compound, symmetry, system, theory, remark, result
CdH2O2, -, ultrathin sheet, PBEsol+D3(BJ), -, lowest optical phonon at the zone centre (negative if imaginary) 223.9 cm⁻¹
AgCs5Te3, P-62m, -, PET-OMat-S (machine-learned potential), -, lowest optical phonon at the zone centre (negative if imaginary) 16.75 cm⁻¹
InAl2PAs2, I-4m2, at 2 GPa, GGA-PBEsol, -, lowest optical phonon at the zone centre (negative if imaginary) 58.82 cm⁻¹
BN2Sb, P-6m2, -, rVV10, -, lowest optical phonon at the zone centre (negative if imaginary) -228.4 cm⁻¹
AlInNSb, P-4m2, -, MACE-MPA-0 (machine-learned potential), -, lowest optical phonon at the zone centre (negative if imaginary) 32.80 cm⁻¹
CoLuSeTe, P3m1, -, PET-OMat-S (machine-learned potential), doubtful: it relaxed to a cell whose proportions differ from the given one's by over 8%, lowest optical phonon at the zone centre (negative if imaginary) 70.00 cm⁻¹
InIr, Pm-3m, "(001) biaxial strain, ε = +2%", PET-OMat-S (machine-learned potential), -, lowest optical phonon at the zone centre (negative if imaginary) 143.5 cm⁻¹
Al2CoNi, P4/mmm, -, EAM (force field), -, lowest optical phonon at the zone centre (negative if imaginary) 171.1 cm⁻¹
ordered Na0.5Li2.5P, P3m1, "(0001) biaxial strain, ε = +1%", GGA-PBEsol, -, lowest optical phonon at the zone centre (negative if imaginary) 112.2 cm⁻¹; mean electronic relative permittivity 6.931; long-wavelength refractive index (mean over directions) 2.633
WO3, Pm-3m, +0.5% biaxial strain in the (001) plane, GGA-PBEsol, doubtful, lowest optical phonon at the zone centre (negative if imaginary) -314.5 cm⁻¹
N2Sr2Zn, I4/mmm, "(100) biaxial strain, ε = -2%", GGA-PBEsol, -, lowest optical phonon at the zone centre (negative if imaginary) 104.4 cm⁻¹
Ga4PAs3, Amm2, -1.5% biaxial strain in the (001) plane, GGA-PBEsol, -, lowest optical phonon at the zone centre (negative if imaginary) 56.41 cm⁻¹